Computed values

HfZr₂SnSe₈ (Cm, #8); PBE+D3(BJ); DOS near EF (about ±0.4 eV) 0.166 states/eV per atom
ordered Hf₀.₇₅Zr₀.₂₅O₂ (P4̄2m, #111), -2.25% biaxial strain parallel to (001); r²SCAN; cell volume per atom 10.8 Å³/atom
SrSnTi₂S₆ (P4/mmm, #123); MACE-MPA-0 (machine-learned potential) (remark: without LO-TO splitting); top zone-centre optical mode 398 cm-1
K₂PbO₃ (Cmcm, #63); MACE-MPA-0 (machine-learned potential); lowest ω_opt(Γ) (< 0 if imaginary) -97.80 cm-1
CdSnO₂ (P2₁/m, #11); HSE06@PBE; calculated minimum direct band gap 1.599 eV
Ti₂Nb₃VN₆ (Cm, #8), -1% biaxial strain parallel to (001); PET-OMat-S (machine-learned potential); cell volume per atom 10.1 Å³/atom
W₂Mo₂Ge₃Si₅ (Pm, #6); LDA (remark: doubtful: it includes the strain energy of another functional's geometry); E_f -0.35 eV per atom
WS₂ (P6₃/mmc, #194), -2% biaxial strain parallel to (0001); GW (G0W0@PBEsol); calculated energy band gap 1.38 eV [observed: unstrained WS2 (P63/mmc): band gap = 1.35 eV (indirect, bulk)]
Ni3Si (Pm-3m), +1% biaxial strain in the (001) plane; GFN1-xTB (tight binding); energy difference ΔE with respect to the unstrained lattice 0.943 meV per atom; mean in-plane stress σ∥ (positive = tensile) 0.607 GPa
SC16 AlAs; LDA; bulk elastic modulus 75 GPa [observed: AlAs (zincblende, F-43m): bulk modulus = 77 GPa]
rocksalt ZnO (Fm3̄m, #225), -2% biaxial strain parallel to (111); PBE; energy difference ΔE with respect to the unstrained lattice 8.065 meV per atom; mean in-plane stress σ∥ (positive = tensile) -6.250 GPa
ordered In₁.₅Al₀.₅O₃ (Cm, #8); PBEsol (remark: doubtful); cell angle beta (conventional cell) 97.78 degrees; average distance from the In site to its first coordination shell 2.146 Å